Computed values

Within r2SCAN, As₄BaCa₆O₁₇ [R-3m] is found to have a strongest infrared line wavenumber of 809 cm^-1, an IR intensity of the most intense mode of 2312 km/mol, an infrared intensity sum of 15329 km/mol and a highest infrared-active longitudinal optical mode frequency of 920 cm^-1. Within r2SCAN, Al₂S₅Sn₂ [Pna2₁] is found to have a strongest infrared line wavenumber of 450 cm^-1, an IR intensity of the most intense mode of 407 km/mol, an infrared intensity sum of 4811 km/mol and a highest infrared-active longitudinal optical mode frequency of 483 cm^-1. zircon-type lutetium orthophosphate was studied in r2SCAN, where its strongest infrared line wavenumber equals 993 cm^-1, its IR intensity of the most intense mode equals 2150 km/mol, its infrared intensity sum equals 4679 km/mol and its highest infrared-active longitudinal optical mode frequency equals 1192 cm^-1. Mg2InSbN4 [Pmn21] was studied in r2SCAN, where its strongest infrared line wavenumber equals 473 cm^-1, its IR intensity of the most intense mode equals 1630 km/mol, its infrared intensity sum equals 6791 km/mol and its highest infrared-active longitudinal optical mode frequency equals 736 cm^-1. Cu₂MgSe₄Ti [I-42m] was studied in r2SCAN, where its strongest infrared line wavenumber equals 265 cm^-1, its IR intensity of the most intense mode equals 905 km/mol, its infrared intensity sum equals 2115 km/mol and its highest infrared-active longitudinal optical mode frequency equals 352 cm^-1. Na₄O₅U [I4/m] was studied in r2SCAN, where its strongest infrared line wavenumber equals 544 cm^-1, its IR intensity of the most intense mode equals 2492 km/mol, its infrared intensity sum equals 5529 km/mol and its highest infrared-active longitudinal optical mode frequency equals 688 cm^-1. Within r2SCAN+rVV10 and PBEsol+U, AgFe₂GaTe₄ [I-42m] is found to have a strongest infrared line wavenumber of 209 cm^-1, an IR intensity of the most intense mode of 557 km/mol, an infrared intensity sum of 825 km/mol and a highest infrared-active longitudinal optical mode frequency of 222 cm^-1. CuLaSSe₂Sr [Cmcm] was studied in r2SCAN+rVV10 and r2SCAN, where its strongest infrared line wavenumber equals 251 cm^-1, its IR intensity of the most intense mode equals 362 km/mol, its infrared intensity sum equals 1583 km/mol and its highest infrared-active longitudinal optical mode frequency equals 293 cm^-1. Within r2SCAN, rhombohedral gallium trifluoride is found to have a strongest infrared line wavenumber of 569 cm^-1, an IR intensity of the most intense mode of 339 km/mol, an infrared intensity sum of 1075 km/mol and a highest infrared-active longitudinal optical mode frequency of 666 cm^-1. GeO₆V₂ [P-1] was studied in r2SCAN+U and HSE06, where its strongest infrared line wavenumber equals 351 cm^-1, its IR intensity of the most intense mode equals 2268 km/mol, its infrared intensity sum equals 12525 km/mol and its highest infrared-active longitudinal optical mode frequency equals 888 cm^-1. Ag₂HgS₄Si [Pmn2₁] was studied in r2SCAN, where its strongest infrared line wavenumber equals 474 cm^-1, its IR intensity of the most intense mode equals 730 km/mol, its infrared intensity sum equals 2723 km/mol and its highest infrared-active longitudinal optical mode frequency equals 534 cm^-1. Within r2SCAN, GeO₈Zr₃ [I-42m] is found to have a strongest infrared line wavenumber of 545 cm^-1, an IR intensity of the most intense mode of 4254 km/mol, an infrared intensity sum of 13351 km/mol and a highest infrared-active longitudinal optical mode frequency of 797 cm^-1.